Simulation summary

Formula, System, Functional, Zero-point correction to the activation barrier [eV], Zero-point correction to the reaction energy (to the separated products) [eV]
"hydroxylated α-cristobalite SiO2(101) (single silanols, 4.9 OH/nm²)", "reaction O-Ta(NMe2)4* → O-Ta(NMe2)2(NMeCH2)* + HNMe2 (hydrogen transfer between ligands; following O-H* + Ta(NMe2)5 → O-Ta(NMe2)4* + HNMe2; the grafted Ta is bonded to one O of the surface), in-plane supercell area of 1.63 nm²", r²SCAN+rVV10, -0.14, -0.05